Simulation summary

Task: estimate the rev-vdW-DF2 result for the reaction Ni(PF3)2* → Ni(PF3)* + PF3* on Al-terminated Ni2Al3(10-11).
Answer: Ni-P separation at the saddle point for the dissociating bond 2.61 Å, rigid-slab imaginary frequency at the first-order saddle point, given as a positive number 47 cm-1, q_ads(TS), net Bader charge -2.05 e and ZPE correction to the forward barrier -0.03 eV

Task: estimate the binary-encounter-Bethe (BEB) theory on G0W0 levels//ωB97X-D3(BJ) result for gaseous CH2FCHF2 (name: 1,1,2-trifluoroethane) (remark: not checked against measurements).
Answer: electron energy at which the ionization cross section peaks 106 eV

Q: What does r2SCAN meta-GGA give for Y on Zr's site next to a vacancy of O in HfZrO4 (space group Pc) (on the O site with 1 Hf + 2 Zr neighbours at a mean 2.11 Å, net spin 0 μB at charge -1 and 1 μB at charge -2, in a metastable form at charge -1) (remark: one charge is never the lowest (negative U); the pair isn't bound at some charges; the host also self-traps holes; such values missed their lab check)?
A: The photoluminescence linewidth at 0 K for recombination of a valence-band hole with the defect in charge state -2 is 0.48 eV.

Q: What does HSE06 on r2SCAN+rVV10 geometries give for the P21/c monoclinic phase of ZrO₂ with Sr dopants on 3.12% of cation sites and Mo co-dopants on 3.12% (stress-free, one quasi-random Zr30SrMoO64 cell) (remark: not checked against measurements)?
A: The highest occupied state relative to that of the ferroelectric Pca2_1 phase (anion alignment) is -0.04 eV and the CBO with respect to the polar Pca21 phase, aligned at the anions is -0.14 eV.

Q: What does DFT (PBEsol) give for polar orthorhombic (Pca21) Hf₀.₅Zr₀.₅O₂ with Zn on 3.12% of the cation sites and compensating vacancies on 1.56% of the O sites ((001) film at 0% biaxial strain, one quasi-random Zr16Hf15ZnO63 cell, uniform polarization reversal with the polar and spacer layers swapping roles) (remark: not checked against measurements)?
A: The ΔE(reversed − initial), same dopant site occupancy is 17.6 meV per formula unit and the c-axis spontaneous polarization, half the polarization change on switching is 50.7 μC/cm².

Q: What does rev-vdW-DF2 give for the reaction Ru(C6H6)(tmm)* → Ru(C6H6)* + tmm* on Ru(0001) precovered with 7.5 CO per nm² (1.59 nm² cell, tmm: trimethylenemethane) (remark: this method missed its lab check on clean surfaces' barriers; the path may rise further; only an estimate, as no saddle converged)?
A: The energy barrier for the surface reaction from the adsorbed initial state is 4.16 eV and the ETS − E(gas-phase reactant) is 2.24 eV.

Q: What does r2SCAN + T-matrix and Boltzmann transport give for H incorporated on the Te sublattice in cubic zinc telluride (charge +1, H relaxed off the site, like an interstitial beside a vacancy, no free-carrier scattering) (remark: this method missed its lab check on dopants that give free carriers; the defect's scattering is probably a little low)?
A: The lattice heat conductivity for 1 × 10¹⁷ defects per cubic centimetre at room temperature is 18.0 W/m·K, the phononic thermal conductivity at room temperature with 1 × 10¹⁸ defects per cubic centimeter is 17.7 W/m·K, the κL at room temperature with 1 × 10¹⁹ defects/cm³ is 14.8 W/m·K, the lattice thermal conductivity κL (300 K, 1e20 defects/cm³) is 7.22 W/m·K and the lattice thermal conductivity κL (300 K, 1e21 defects/cm³) is 2.38 W/m·K.

Q: What does LAK on r2SCAN geometries give for a Ga atom (with a share of the trapped electrons; neighbours O at 1.85, 1.93 and 1.94 Å; nearest metal Zn at 2.40 Å; 1.7 Å from the defect) at an O vacancy holding one H (charge -1; as H on metal; the missing O was bonded to 1 In, 1 Ga and 1 Zn; nearest metals Ga at 1.7 Å, Zn at 1.7 Å, In at 2.4 Å, Ga at 2.6 Å and In at 2.9 Å) in InGaZnO₄ in the amorphous state (remark: such values missed their lab check; a learned potential made the glass; it may ionize in a larger cell; metals trap two of the electrons, and in HSE06 such forms are almost never as stable as charge +1)?
A: The gallium-71 quadrupolar coupling C_Q is -21.0 MHz and the EFG asymmetry parameter η is 0.82.

Q: What does r2SCAN meta-GGA give for an O atom (bonded to 3 In and 1 Ga; 2.67 Å from the defect) at an O vacancy (charge 0; the missing O was bonded to 1 In and 2 Ga; nearest metals Ga at 1.5 Å, In at 1.5 Å, Ga at 2.5 Å, Ga at 3.3 Å and In at 3.4 Å) in a-InGaO (In:Ga = 1:2) (remark: not checked against measurements; a learned potential made the glass; with the core hole its sign may differ)?
A: The initial-state O 1s core-level binding energy shift relative to the O average in the defect-free film is -0.31 eV and the initial-state oxygen 1s core-electron binding energy minus that of the same atom without the defect is -0.15 eV.

Task: estimate the rev-vdW-DF2//r2SCAN+rVV10 result for clean InAs(110) with adsorbed SiH₂Cl₂ (coverage 0.64 per nm², reacted: split into SiH2Cl (on As) and Cl (on In), 1 Si-Cl bond opened) (remark: the same calculation in r2SCAN+rVV10 missed its lab check; other products may be lower).
Answer: ΔE_ads, reactive, from the gas phase (exothermic < 0) -0.59 eV

Q: What does r2SCAN-D4//ωB97X-D3(BJ) give for the gas-phase dissociative electron attachment e⁻ + LaCl2(NEt2) → LaCl(NEt2) + Cl⁻ (remark: not checked against measurements)?
A: The minimum energy thermochemically required for the reaction at 0 K is 1.71 eV.

Task: estimate the r2SCAN molecular dynamics result for the Te primary knock-on atom (PKA) in antimony telluride (Sb₂Te₃) (tetradymite structure, bonded to 3 Sb, 140-atom cell at 0 K, at r2SCAN+rVV10's lattice, kicked about 3° off [000-1], 121° from pointing at a bonded neighbour, on a line that passes 2.2 Å from the Sb atom 4.8 Å ahead).
Answer: maximum kinetic energy of any atom other than the PKA at a recoil energy of 6.91 eV 0.8 eV, maximum kinetic energy of any atom other than the PKA at a recoil energy of 8.29 eV 1.2 eV, maximum kinetic energy of any atom other than the PKA at a recoil energy of 9.95 eV 0.9 eV, maximum kinetic energy of any atom other than the PKA at a recoil energy of 10.9 eV 1.0 eV and maximum kinetic energy of any atom other than the PKA at a recoil energy of 11.9 eV 1.0 eV

Task: estimate the r2SCAN meta-GGA result for an In atom (bonded to 6 O; 4.00 Å from the defect) at interstitial H (charge -1; as a hydroxyl; nearest metals In at 2.5 Å, In at 2.6 Å, In at 2.8 Å, In at 3.0 Å and In at 3.3 Å) in a-InGaO (In:Ga = 3:1) (remark: such values missed their lab check, which had only other elements; a learned potential made the glass; it may ionize in a larger cell; metals trap two of the electrons, and in HSE06 such forms are almost never as stable as charge +1).
Answer: ¹¹⁵In quadrupolar coupling constant C_Q -126 MHz and EFG asymmetry parameter η 0.26

Q: What does r2SCAN meta-GGA give for an O atom (bonded to 2 In and 1 Ga; 2.72 Å from the defect) at an O vacancy holding one H (charge +1; as H on metal; the missing O was bonded to 2 In and 2 Ga; nearest metals Ga at 1.8 Å, In at 2.2 Å, Ga at 2.3 Å, In at 2.4 Å and Ga at 3.4 Å) in a-InGaO (In:Ga = 2:1) (remark: not checked against measurements; a learned potential made the glass; the structure isn't a minimum in HSE06; without the cell's charged background, about 0.2 eV higher per unit of positive charge; with the core hole its sign may differ)?
A: The initial-state O 1s core-level binding energy shift relative to the O average in the defect-free film is -0.29 eV and the initial-state oxygen 1s core-electron binding energy minus that of the same atom without the defect is 0.31 eV.

Task: estimate the r2SCAN+rVV10 on rev-vdW-DF2 geometries result for an ordered monolayer of the phosphonic acid C6H7O3P (R-PO(OH)2 → RPO3H* + ½ H2, R = phenyl) on bare (111)-oriented platinum surface (remark: this kind of calculation missed its lab check; at one density or more, includes a rearrangement of the surface).
Answer: most favourable monolayer density in terms of energy per molecule (of 3.75, 4.28 and 5) 5.00 molecules/nm²

Q: What does HSE06 on r2SCAN geometries give for a Zn atom (bonded to 4 O; 2.33 Å from the defect) at interstitial H (charge +1; as a hydroxyl; nearest metals Zn at 2.3 Å, In at 2.5 Å, In at 2.5 Å, In at 2.7 Å and In at 2.8 Å) in a-InZnO (In:Zn = 1:3) (remark: such values missed their lab check; a learned potential made the glass)?
A: The C_Q(⁶⁷Zn) is -17.9 MHz.

Q: What does DFT (PBEsol) give for GaN (space group F-43m) (in tension along [100], other stresses relaxed) (remark: the same calculation in r2SCAN missed its lab check; in r2SCAN an instability sets in before the peak)?
A: The theoretical tensile strength, taken at the first true-stress peak is 70.2 GPa.

Q: What does DFT (PBEsol) give for the band of the C-H stretch of CH bonded to two C and two W (mixed with the C-H stretch of CH bonded to two C and W; one mode per cell) at the reacting site after the step aniline → NHPh* + H* (aniline dissociates at a bond to H) on bare W(110) (1.1 nm² cell) (remark: the product may have lower forms)?
A: The mean internuclear distance r of the bonds taking part in the stretch is 1.107 Å.

Task: estimate the harmonic transition-state theory on rev-vdW-DF2 result for the reaction NiCp(NO)* → Ni(NO)* + (Cp)* on Si-terminated NiSi2(111) precovered with 5.2 I per nm² (1.15 nm² cell) (remark: this method missed its lab check on clean surfaces' barriers; may be too fast, as any rise to the separated fragments isn't counted).
Answer: log10 of the probability of reaction per impinging gas molecule at 300 °C, provided the layer does not block it -5.5

Q: What does r2SCAN on HSE06 geometries give for the C self-interstitial adjacent to vanadium incorporated on the Si sublattice in 4H-silicon carbide (4H polytype, charge +2, spin 1/2, on the quasi-cubic site of Si, about Cs symmetry, nucleus: V with 5 C at 1.78 to 2.13 Å and 3 Si at 2.47 to 2.56 Å, part of the defect and with the most spin)?
A: The spin-up minus spin-down electron count in the atom's Voronoi cell is 0.330 electrons.

Q: What does PBEsol + Landauer transport give for tantalum on the Ni sublattice at the Σ3 (111)[1-10] symmetric tilt grain boundary in NiAl with the CsCl structure (3.52 solute atoms per nm²) (remark: the same calculation in r2SCAN missed its lab check on pure metals' clean boundaries; the solute changed the boundary's structure; may not be converged)?
A: The added area-specific resistance vs. the undoped boundary is 0.799 fΩ m², the RA product is 1.48 fΩ m², the mean electron reflectance is 61.6 % and the areal Landauer conductance is 0.4165 ×10¹⁵ S/m².

Q: What does r2SCAN+rVV10 on rev-vdW-DF2 geometries give for an ordered monolayer of the thiol C11H24S (R-SH → RS* + ½ H2, R = undecyl) on bare (111)-oriented aluminum surface (4.84 molecules per nm², 1 per cell) (remark: not checked against measurements)?
A: The work function of the bare surface is 4.21 eV.

Q: What does r2SCAN+rVV10 give for the removal of one surface atom as SiH(g) on pristine p(2×2)-reconstructed Si₀.₅Ge₀.₅(100) slab with tilted dimers after H adsorption at 4.9 per nm² (1.23 nm² cell) (remark: not checked against measurements; an upper bound; one random arrangement of the alloy)?
A: The energy required for removal at the least strongly held site found, any ligands being taken from the surface is 6.34 eV.

Q: What does r2SCAN meta-GGA give for Si DB with Si_2O backbonding near the HfO₂/Si(001) interface (0.4 Å into the Si from interface 1, the upper (001) face of Si against HfO2, total charge 0, reaction: Si• + H2S → Si-SH + H) (remark: one path at one site in one model; the bonds that change differ from those named; the released atom ends up bonded, not free; not checked against measurements)?
A: The reverse reaction barrier is 0.39 eV.

Q: What does PBEsol on r2SCAN+rVV10 geometries give for a ferroelectric Pca2_1 ZrO₂(001) film sandwiched between Mo(110) electrodes under short-circuit conditions (8 cation planes thick, bcc Mo strained to fit the film, abrupt single-domain model, polarization counted from cubic fluorite, with 1/2 F added for each outermost cation at its top interface) (remark: not checked against measurements)?
A: The difference in electron barrier height averaged over both contacts (upward minus downward polarisation) is 0.04 eV and the areal energy difference ΔE/A (polarised up minus polarised down) is -0.13 J/m^2.

Task: estimate the DFT (PBEsol) result for In at an interstitial site in boron nitride (BN) (space group #216) (in the lowest form on its migration path) (remark: not checked against measurements).
Answer: defect relaxation volume in charge state +1 at EF = E_VBM 26.3 Å³ and trace of the relaxation volume tensor for q = +1, EF at the CBM 26.7 Å³

Task: estimate the optB86b-vdW on r2SCAN geometries result for Fe impurity in pentatitanium trisilicide (Ti₅Si₃) (space group #193) (rich limits set by the pure elements or spontaneous vacancies, ignoring other compounds) (remark: the same calculation in r2SCAN missed its lab check; this route is in doubt).
Answer: equilibrium Ea for Ti-vacancy-assisted diffusion from the ground-state site, Ti-rich 5.97 eV and equilibrium activation energy Q for diffusion via Ti vacancies in the Si-rich limit, measured from its lowest-energy site 4.17 eV

Task: estimate the r2SCAN meta-GGA result for an O atom (bonded to 1 In, 1 Ga and 2 Zn; 3.53 Å from the defect) at interstitial H (charge -1; as H on metal; nearest metals Zn at 1.6 Å, Zn at 1.7 Å, Ga at 3.0 Å, Ga at 3.1 Å and Zn at 3.6 Å) in In-Ga-Zn oxide (amorphous, 1:1:4 metal atomic ratio) (remark: such values missed their lab check; a learned potential made the glass; usually not the lowest form at this charge).
Answer: C_Q (e²qQ/h) of ¹⁷O 3.49 MHz and EFG asymmetry parameter η 0.28

Q: What does CCSD(T)//ωB97X-D3(BJ) give for the gas-phase dissociative electron attachment e⁻ + ZnCl2(NCMe) → ZnCl2⁻ + MeCN (NCMe: acetonitrile) (remark: not checked against measurements)?
A: The minimum energy thermochemically required for the reaction at 0 K is -0.36 eV.

Task: estimate the HSE06 on r2SCAN+rVV10 geometries result for antipolar orthorhombic (Pbca) HfO2 with Er on 6.25% of the cation sites and compensating vacancies on 1.56% of the O sites (clamped to the polar phase's (111) plane at -2% biaxial strain, in its own lowest orientation, one quasi-random Hf30Er2O63 cell) (remark: not checked against measurements).
Answer: total energy difference with respect to the Pca2_1 ferroelectric film -11.5 meV per formula unit

Q: What does HSE06 hybrid DFT give for Na at an interstitial site adjacent to Al incorporated on the Si sublattice in alpha-quartz silica (space group #154) (charge +1, spin 1/2, about C1 symmetry, nucleus: O with 2 Si at 1.61 to 1.62 Å, 4.97 Å from the atom with the most spin) (remark: HSE06, which gave the structure, may spread the hole too far)?
A: The p contribution to the site's PAW-sphere spin magnetisation is 0.009 electrons.

Task: estimate the HSE06 hybrid DFT result for O interstitial near the interface of SiO₂ and Si₀.₇₅Ge₀.₂₅(001) strained to Si (0.1 Å into the Si0.75Ge0.25 from interface 1, bonded to 2 Si at charge 0, bonded to 2 Si at charge -2) (remark: one site in one model; its rebonding leaves an atom further out short of a bond).
Answer: net spin moment of the cell at charge -2 0.00 μB, nearest-neighbour distance of the O atom (O–Si), q = -2 1.611 Å and IAO-based partial atomic charge on O at total charge -2 -0.93 e